ScTaRu2 (Fm-3m, cubic) by r²SCAN => net magnetic moment μ 0.00 μB per atom
BaSr3Be4F16 (P1, triclinic) by r²SCAN => bulk modulus K 63 GPa
CaHf2N3 (P6_3/mmc, hexagonal) by r²SCAN+rVV10 => E_form -1.84 eV per atom
Hf15RuO32 (P1, triclinic) by r²SCAN => average volume per atom 11.5 A^3/atom
Mg5In4Ga4Se17(321) (I-4, tetragonal) by r²SCAN+rVV10 => γ_surf 0.63 J/m²
Li4Mn2V3Sb3O16 (Cm, monoclinic) by r²SCAN+U => E_form -2.11 eV per atom
Cd2GeSiAs4 (I-42m, tetragonal) by r²SCAN => crystallographic density D_x 5.25 g cm⁻³, decomposition energy ΔE_d (compound minus competing phases) 83 meV atom⁻¹, cohesive energy 2.86 eV per atom, DOS(E_F) 0.08 per eV per atom
Zn2Be8PoTe9 (Cm, monoclinic) by r²SCAN+rVV10 => G-modulus 37 GPa, elastic modulus (E) 92 GPa
LiAl2SiB3O10 (P-1, triclinic), non-spin-polarized by r²SCAN => computed band gap 6.85 eV
alpha-BaZr(PO4)2 by r²SCAN => average volume per atom 15.0 A^3/atom
Zr6Pb4C3 (R-3m, rhombohedral) by r²SCAN => net magnetic moment μ 0.00 μB per atom
CaAl2Si2As2 (R-3m, rhombohedral), H interstitial (H_i) by the study of a defect (r²SCAN, against HSE06's band edges) => ΔE_f of the defect at midgap under optimal growth conditions for its formation 1.19 eV
CaGdLuO4 (Pnma, orthorhombic) by r²SCAN => E_form -3.59 eV per atom
Ag3F5 (C2/m, monoclinic) by r²SCAN => average volume per atom 14.9 A^3/atom
IrSiP(100) (Pmn2_1, orthorhombic) by r²SCAN => γ_surf 1.79 J/m²
Sr7Si21N32 (Pm, monoclinic) by r²SCAN => E_form -1.35 eV per atom